Task: estimate the r2SCAN+rVV10 shifted to the HSE06 gap result for C₈H₂₄Cl₂N₂O (space group C2/c, monoclinic).
Answer: onset of direct absorption at 1 per μm 6.99 eV, calculated onset above band gap 0.08 eV, onset of direct absorption at 10 per μm 7.40 eV, direct absorption at 589 nm 0.00 per μm and efficiency of an ideal solar cell 0.5 μm thick by direct absorption 0.0 %

Q: What does r2SCAN shifted to the HSE06 gap give for Sb7O5F11 (space group C2)?
A: The onset of direct absorption at 1 per μm is 5.18 eV, the calculated onset above band gap is 0.12 eV, the onset of direct absorption at 10 per μm is 5.37 eV, the direct absorption at 589 nm is 0.00 per μm and the efficiency of an ideal solar cell 0.5 μm thick by direct absorption is 0.0 %.

Q: What does r2SCAN shifted to the HSE06 gap give for Li₆Np₂O₇ (space group P-1, triclinic)?
A: The onset of direct absorption at 1 per μm is 3.49 eV, the calculated onset above band gap is 0.07 eV, the onset of direct absorption at 10 per μm is 3.51 eV, the direct absorption at 589 nm is 0.00 per μm and the efficiency of an ideal solar cell 0.5 μm thick by direct absorption is 1.3 %.

Task: estimate the r2SCAN+rVV10 shifted to the HSE06 gap result for C₁₀H₁₀BiN₁₁ (space group Cmc2₁, orthorhombic).
Answer: onset of direct absorption at 1 per μm 4.02 eV, calculated onset above band gap 0.09 eV, onset of direct absorption at 10 per μm 4.56 eV, direct absorption at 589 nm 0.00 per μm and efficiency of an ideal solar cell 0.5 μm thick by direct absorption 0.0 %

Q: What does r2SCAN shifted to the HSE06 gap give for K₄NpO₅ (space group P-1, triclinic)?
A: The onset of direct absorption at 1 per μm is 4.69 eV, the calculated onset above band gap is 0.70 eV, the onset of direct absorption at 10 per μm is 4.97 eV, the direct absorption at 589 nm is 0.00 per μm and the efficiency of an ideal solar cell 0.5 μm thick by direct absorption is 0.0 %.

Task: estimate the r2SCAN shifted to the HSE06 gap result for Na₃LaEr₂S₆ (space group C2/m, monoclinic) (remark: 4f levels left out).
Answer: onset of direct absorption at 1 per μm 3.92 eV, calculated onset above band gap 0.58 eV, onset of direct absorption at 10 per μm 4.06 eV, direct absorption at 589 nm 0.00 per μm and efficiency of an ideal solar cell 0.5 μm thick by direct absorption 0.2 %

Task: estimate the r2SCAN shifted to the HSE06 gap with spin–orbit coupling result for Bi4Ti3O12 (space group C2/m).
Answer: onset of direct absorption at 1 per μm 4.00 eV, calculated onset above band gap 1.05 eV, onset of direct absorption at 10 per μm 4.37 eV, direct absorption at 589 nm 0.00 per μm and efficiency of an ideal solar cell 0.5 μm thick by direct absorption 0.1 %

Task: estimate the r2SCAN shifted to the HSE06 gap result for HgHfGeO₅ (space group C2/c, monoclinic).
Answer: onset of direct absorption at 1 per μm 3.81 eV, calculated onset above band gap 0.28 eV, onset of direct absorption at 10 per μm 4.77 eV, direct absorption at 589 nm 0.00 per μm and efficiency of an ideal solar cell 0.5 μm thick by direct absorption 0.4 %

Task: estimate the r2SCAN shifted to the HSE06 gap result for MgTe₃O₈ (space group C2/c, monoclinic).
Answer: onset of direct absorption at 1 per μm 3.70 eV, calculated onset above band gap 0.17 eV, onset of direct absorption at 10 per μm 4.12 eV, direct absorption at 589 nm 0.00 per μm and efficiency of an ideal solar cell 0.5 μm thick by direct absorption 0.6 %

Q: What does r2SCAN+U shifted to the HSE06 gap give for NaCo₂TeO₆ (space group R3, rhombohedral)?
A: The onset of direct absorption at 1 per μm is 3.94 eV, the calculated onset above band gap is 0.01 eV, the onset of direct absorption at 10 per μm is 4.06 eV, the direct absorption at 589 nm is 0.00 per μm and the efficiency of an ideal solar cell 0.5 μm thick by direct absorption is 0.0 %.

Task: estimate the r2SCAN shifted to the HSE06 gap result for Sr2CuO2F2 (space group I4/mmm).
Answer: onset of direct absorption at 1 per μm 3.79 eV, calculated onset above band gap 0.86 eV, onset of direct absorption at 10 per μm 3.79 eV, direct absorption at 589 nm 0.00 per μm and efficiency of an ideal solar cell 0.5 μm thick by direct absorption 0.2 %

Q: What does r2SCAN+rVV10 shifted to the HSE06 gap give for K₃CeY₂Se₆ (space group C2/m, monoclinic)?
A: The onset of direct absorption at 1 per μm is 3.23 eV, the calculated onset above band gap is 0.40 eV, the onset of direct absorption at 10 per μm is 5.22 eV, the direct absorption at 589 nm is 0.00 per μm and the efficiency of an ideal solar cell 0.5 μm thick by direct absorption is 1.3 %.

Task: estimate the r2SCAN shifted to the HSE06 gap result for VO2F (space group P1).
Answer: onset of direct absorption at 1 per μm 3.51 eV, calculated onset above band gap 0.43 eV, onset of direct absorption at 10 per μm 4.07 eV, direct absorption at 589 nm 0.00 per μm and efficiency of an ideal solar cell 0.5 μm thick by direct absorption 1.7 %

Q: What does r2SCAN+U shifted to the HSE06 gap give for LiCrV2O7 (space group C2)?
A: The onset of direct absorption at 1 per μm is 3.40 eV, the calculated onset above band gap is 0.23 eV, the onset of direct absorption at 10 per μm is 3.82 eV, the direct absorption at 589 nm is 0.00 per μm and the efficiency of an ideal solar cell 0.5 μm thick by direct absorption is 1.8 %.

Task: estimate the r2SCAN shifted to the HSE06 gap with spin–orbit coupling result for Ca₂AtBr₃ (space group R-3m, rhombohedral).
Answer: onset of direct absorption at 1 per μm 4.22 eV, calculated onset above band gap 0.16 eV, onset of direct absorption at 10 per μm 4.84 eV, direct absorption at 589 nm 0.00 per μm and efficiency of an ideal solar cell 0.5 μm thick by direct absorption 0.0 %

Q: What does r2SCAN shifted to the HSE06 gap give for zinc aluminum selenide (space group P-42m, tetragonal)?
A: The onset of direct absorption at 1 per μm is 3.14 eV, the calculated onset above band gap is 0.08 eV, the onset of direct absorption at 10 per μm is 4.01 eV, the direct absorption at 589 nm is 0.00 per μm and the efficiency of an ideal solar cell 0.5 μm thick by direct absorption is 3.0 %.

Q: What does r2SCAN+rVV10 shifted to the HSE06 gap give for C₂H₈N₈O₆Sr (space group C2/c, monoclinic)?
A: The onset of direct absorption at 1 per μm is 4.68 eV, the calculated onset above band gap is 0.08 eV, the onset of direct absorption at 10 per μm is 4.68 eV, the direct absorption at 589 nm is 0.00 per μm and the efficiency of an ideal solar cell 0.5 μm thick by direct absorption is 0.0 %.

Q: What does r2SCAN shifted to the HSE06 gap give for BaCu(CO3)2 (space group P-1)?
A: The onset of direct absorption at 1 per μm is 4.05 eV, the calculated onset above band gap is 0.11 eV, the onset of direct absorption at 10 per μm is 4.64 eV, the direct absorption at 589 nm is 0.00 per μm and the efficiency of an ideal solar cell 0.5 μm thick by direct absorption is 0.0 %.

Q: What does r2SCAN shifted to the HSE06 gap give for SrSc₂(SeO₃)₄ (space group P-1, triclinic)?
A: The onset of direct absorption at 1 per μm is 5.70 eV, the calculated onset above band gap is 0.07 eV, the onset of direct absorption at 10 per μm is 6.07 eV, the direct absorption at 589 nm is 0.00 per μm and the efficiency of an ideal solar cell 0.5 μm thick by direct absorption is 0.0 %.

Task: estimate the r2SCAN shifted to the HSE06 gap result for K₄Bi₂O₅ (space group P-1, triclinic).
Answer: onset of direct absorption at 1 per μm 3.83 eV, calculated onset above band gap 0.15 eV, onset of direct absorption at 10 per μm 4.00 eV, direct absorption at 589 nm 0.00 per μm and efficiency of an ideal solar cell 0.5 μm thick by direct absorption 0.2 %

Q: What does r2SCAN shifted to the HSE06 gap give for CuAu₂F₁₂ (space group C2/c, monoclinic)?
A: The onset of direct absorption at 1 per μm is 3.20 eV, the calculated onset above band gap is 0.02 eV, the onset of direct absorption at 10 per μm is 4.07 eV, the direct absorption at 589 nm is 0.00 per μm and the efficiency of an ideal solar cell 0.5 μm thick by direct absorption is 1.6 %.

Task: estimate the r2SCAN+rVV10 shifted to the HSE06 gap result for Rb2BeSe2 (space group Ibam).
Answer: onset of direct absorption at 1 per μm 3.82 eV, calculated onset above band gap 0.34 eV, onset of direct absorption at 10 per μm 4.36 eV, direct absorption at 589 nm 0.00 per μm and efficiency of an ideal solar cell 0.5 μm thick by direct absorption 0.2 %

Task: estimate the r2SCAN+rVV10 shifted to the HSE06 gap result for Ca(NH₃)(H₅BN)₂ (space group P2₁/c, monoclinic).
Answer: onset of direct absorption at 1 per μm 6.22 eV, calculated onset above band gap 0.18 eV, onset of direct absorption at 10 per μm 6.91 eV, direct absorption at 589 nm 0.00 per μm and efficiency of an ideal solar cell 0.5 μm thick by direct absorption 0.0 %

Q: What does r2SCAN+rVV10 shifted to the HSE06 gap give for Cs2CdTiS4 (space group Fddd)?
A: The onset of direct absorption at 1 per μm is 3.51 eV, the calculated onset above band gap is 0.18 eV, the onset of direct absorption at 10 per μm is 3.81 eV, the direct absorption at 589 nm is 0.00 per μm and the efficiency of an ideal solar cell 0.5 μm thick by direct absorption is 1.1 %.